r²SCAN predicts that ordered Hf₀.₂₅Ti₀.₇₅O₂ (Cm) (under biaxial strain of +2% in the (001) plane, other dimensions fixed) has an average nearest-neighbour interatomic distance of 1.952 Å, a shortest O nearest-neighbour distance of 1.905 Å and a distance from O to its farthest first-shell neighbor of 2.124 Å.
r²SCAN predicts that CCo₂ (P3̄1m) (constrained to the Co₂N lattice) has an average nearest-neighbour interatomic distance of 1.879 Å and an average distance from the C site to its 6 nearest neighbors of 1.886 Å.
r²SCAN predicts that Ga₅InN₆ (P2/m) (constrained to the Sc₅InN₆ lattice) has an average nearest-neighbour interatomic distance of 2.086 Å and an average distance from the Ga site to its 6 nearest neighbors of 2.264 Å.
r²SCAN gives ordered In₂Se₀.₅S₀.₅ (Amm2) (under biaxial strain of +1.5% in the (001) plane, other dimensions fixed) an average nearest-neighbour interatomic distance of 2.841 Å, a shortest In nearest-neighbour distance of 2.807 Å and a distance from In to its farthest first-shell neighbor of 3.225 Å.
r²SCAN gives PbS₅Sn₄ (C2/m) (constrained to the PbSn₄Se₅ lattice) an average nearest-neighbour interatomic distance of 2.791 Å and an average distance from the S site to its 6 nearest neighbors of 3.029 Å.
r²SCAN gives AlCo₂Ga₂ (P3̄m1) (constrained to the Co₂AlSi₂ lattice) an average nearest-neighbour interatomic distance of 2.299 Å and an average distance from the Ga site to its 11 nearest neighbors of 2.554 Å.
r2SCAN+D3(BJ) gives SSb₂Te₂ (C2/m) (constrained to the In₂STe₂ lattice) an average nearest-neighbour interatomic distance of 2.744 Å and an average first-shell bond length around the Sb site of 2.572 Å.
r²SCAN predicts that Al₂Ti (Cmmm) ([001], [010] shear strain component = +2.25%) has an average nearest-neighbour interatomic distance of 2.714 Å, a shortest Ti nearest-neighbour distance of 2.716 Å and a distance from Ti to its farthest first-shell neighbor of 2.988 Å.